- half-Heusler TaCoSn, P<sub>Sn</sub> center, 1 of 8 replaced: optPBE-vdW (remark: doubtful) total spin moment m<sub>s</sub> of the cell 0.368 μ_B, largest atomic spin magnetic moment 0.035 μ_B
- CdZnTe2 [P1], Cu substituting for Zn (site 1 of 3), 1 in 6: TM (remark: doubtful: it includes the strain energy of another functional's geometry) substitution energy 1.20 eV
- Co1 Cu1 Sc1 Sn1 [#216], neutral V<sub>Cu</sub> center, simulation box of 32 atoms: DFT-PBEsol electron spin polarization in an energy window around E<sub>F</sub> -3.03 %, total spin moment m<sub>s</sub> of the cell 0.473 μ_B, largest atomic spin magnetic moment 0.630 μ_B
- Ag2GeSSe2 [Cmc21], Sb substituting for Ge, 1 in 6: optPBE-vdW (remark: doubtful: it includes the strain energy of another functional's geometry) substitution energy 0.51 eV
- Co1 Hf1 In1 Ir1 [#216], (110) surface, 4.5 Å thick film: DFT-r2SCAN (remark: doubtful: it includes the strain energy of another functional's geometry) specific surface energy 1.83 J m-2
- NbFe2Te3 [P21/m], sheet, 1 layer: r2SCAN+rVV10 (remark: doubtful: it includes the strain energy of another functional's geometry) enthalpy of formation -0.21 eV atom⁻¹
- Fe1 In1 Sc2 [#123], (110) surface, 9.0 Å thick film: DFT-r2SCAN (remark: doubtful) nearest-neighbor distance averaged over all atoms 2.735 angstrom, distance between the top and bottom atomic planes of the slab 7.001 angstrom, minimum atomic pair distance r<sub>min</sub> 2.511 angstrom
- WMo2SnS8 [P-6m2], N substituting for S (site 1 of 4), 1 in 24: rVV10 substitution energy 1.81 eV